First-principles data

- Mg3CdTe4 (space group P-43m), interstitial O, atomically ordered alloy: HSE06 hybrid DFT shortest O–Te bond length, q = +1 1.96 Å, shortest O–Mg bond length, q = 0 1.94 Å